Ni3N [P6322], at 300 K / r²SCAN (remark: metallic, and in good metals electrons carry most of the heat; the lattice part leaves out scattering by electrons, so may be too high) / electronic thermal conductivity by Wiedemann Franz at 300 K: 26 W/(m K) / lattice thermal conductivity (a): 5.6 W/(m K) / lattice thermal conductivity (b): 5.6 W/(m K) / lattice thermal conductivity (c): 7.9 W/(m K)
Ti4Ge3Si [P21/m], at 300 K / r²SCAN (remark: metallic, and in good metals electrons carry most of the heat; the lattice part leaves out scattering by electrons, so may be too high) / electronic thermal conductivity by Wiedemann Franz at 300 K: 24 W/(m K) / lattice thermal conductivity: 14 W/(m K) / isotopically pure lattice thermal conductivity: 14 W/(m K) / lattice thermal conductivity in 100 nm grains: 8.4 W/(m K) / lattice thermal diffusivity: 5.8 mm²/s / isochoric heat capacity: 2.38 MJ/(m³ K) / heat capacity weighted anharmonic linewidth percent of frequency: 0.57
CoNiSi4 [P4/mmm], at 300 K / r²SCAN (remark: metallic, and in good metals electrons carry most of the heat; the lattice part leaves out scattering by electrons, so may be too high) / electronic thermal conductivity by Wiedemann Franz at 300 K: 120 W/(m K) / lattice thermal conductivity (a): 39 W/(m K) / lattice thermal conductivity (b): 39 W/(m K) / lattice thermal conductivity (c): 37 W/(m K)
Pd [Fm-3m], at 300 K / r²SCAN (remark: metallic, and in good metals electrons carry most of the heat; the lattice part leaves out scattering by electrons, so may be too high) / electronic thermal conductivity by Wiedemann Franz at 300 K: 77 W/(m K) / lattice thermal conductivity: 14 W/(m K) / isotopically pure lattice thermal conductivity: 14 W/(m K) / lattice thermal conductivity in 100 nm grains: 11 W/(m K) / lattice thermal diffusivity: 5.1 mm²/s / isochoric heat capacity: 2.65 MJ/(m³ K) / heat capacity weighted anharmonic linewidth percent of frequency: 1.4; vs experiment: thermal conductivity 70.3 W/(m K) (293 K)
Mn₃B₄ [Immm, no. 71], at 300 K / r²SCAN (remark: metallic, and in good metals electrons carry most of the heat; the lattice part leaves out scattering by electrons, so may be too high) / electronic thermal conductivity by Wiedemann Franz at 300 K (PBEsol): 22 W/(m K) / lattice thermal conductivity (a): 72 W/(m K) / lattice thermal conductivity (b): 57 W/(m K) / lattice thermal conductivity (c): 50 W/(m K); vs experiment: thermal conductivity 8.6 W/(m K)
Co₃Ru [P6̄m2, no. 187], at 300 K / r²SCAN (remark: metallic, and in good metals electrons carry most of the heat; the lattice part leaves out scattering by electrons, so may be too high) / electronic thermal conductivity by Wiedemann Franz at 300 K (PBEsol): 46 W/(m K) / lattice thermal conductivity: 8.4 W/(m K) / isotopically pure lattice thermal conductivity: 8.5 W/(m K) / lattice thermal conductivity in 100 nm grains: 7.1 W/(m K) / lattice thermal diffusivity: 2.5 mm²/s / isochoric heat capacity: 3.34 MJ/(m³ K) / heat capacity weighted anharmonic linewidth percent of frequency: 1.5
ZrGe₂ [Cmcm, no. 63], at 300 K / r²SCAN (remark: metallic, and in good metals electrons carry most of the heat; the lattice part leaves out scattering by electrons, so may be too high) / electronic thermal conductivity by Wiedemann Franz at 300 K: 27 W/(m K) / lattice thermal conductivity (a): 17 W/(m K) / lattice thermal conductivity (b): 6.7 W/(m K) / lattice thermal conductivity (c): 19 W/(m K)
zeta-Fe2N-type V₂C, at 300 K / r²SCAN (remark: metallic, and in good metals electrons carry most of the heat; the lattice part leaves out scattering by electrons, so may be too high) / electronic thermal conductivity by Wiedemann Franz at 300 K: 15 W/(m K) / lattice thermal conductivity within one 100 nm grain (a): 27 W/(m K) / lattice thermal conductivity within one 100 nm grain (b): 23 W/(m K) / lattice thermal conductivity within one 100 nm grain (c): 31 W/(m K)
W₂N [P6₃/mmc, no. 194], at 300 K / r²SCAN (remark: metallic, and in good metals electrons carry most of the heat; the lattice part leaves out scattering by electrons, so may be too high) / electronic thermal conductivity by Wiedemann Franz at 300 K: 33 W/(m K) / lattice thermal conductivity: 120 W/(m K) / isotopically pure lattice thermal conductivity: 170 W/(m K) / lattice thermal conductivity in 100 nm grains: 48 W/(m K) / lattice thermal diffusivity: 43 mm²/s / isochoric heat capacity: 2.84 MJ/(m³ K) / heat capacity weighted anharmonic linewidth percent of frequency: 0.16
V3B4 [Immm], at 300 K / r²SCAN (remark: metallic, and in good metals electrons carry most of the heat; the lattice part leaves out scattering by electrons, so may be too high) / electronic thermal conductivity by Wiedemann Franz at 300 K: 72 W/(m K) / lattice thermal conductivity: 110 W/(m K) / isotopically pure lattice thermal conductivity: 110 W/(m K) / lattice thermal conductivity in 100 nm grains: 33 W/(m K) / lattice thermal diffusivity: 35 mm²/s / isochoric heat capacity: 3.09 MJ/(m³ K) / heat capacity weighted anharmonic linewidth percent of frequency: 0.42
C40 TaSi₂ [P6₂22, no. 180], at 300 K / r²SCAN (remark: metallic, and in good metals electrons carry most of the heat; the lattice part leaves out scattering by electrons, so may be too high) / electronic thermal conductivity by Wiedemann Franz at 300 K: 25 W/(m K) / lattice thermal conductivity: 19 W/(m K) / isotopically pure lattice thermal conductivity: 19 W/(m K) / lattice thermal conductivity in 100 nm grains: 8.3 W/(m K) / lattice thermal diffusivity: 7.6 mm²/s / isochoric heat capacity: 2.50 MJ/(m³ K) / heat capacity weighted anharmonic linewidth percent of frequency: 0.54; vs experiment: thermal conductivity 21.8 W/(m K) (298 K)
beta-Ta [P4₂/mnm, no. 136], at 300 K / r²SCAN (remark: metallic, and in good metals electrons carry most of the heat; the lattice part leaves out scattering by electrons, so may be too high) / electronic thermal conductivity by Wiedemann Franz at 300 K: 3.7 W/(m K) / lattice thermal conductivity: 8.5 W/(m K) / isotopically pure lattice thermal conductivity: 8.5 W/(m K) / lattice thermal conductivity in 100 nm grains: 5.4 W/(m K) / lattice thermal diffusivity: 3.9 mm²/s / isochoric heat capacity: 2.17 MJ/(m³ K) / heat capacity weighted anharmonic linewidth percent of frequency: 0.38; vs experiment: Ta (bcc, Im-3m): thermal conductivity 0.55 W/(cm K), or 55 W/(m K) (295 K)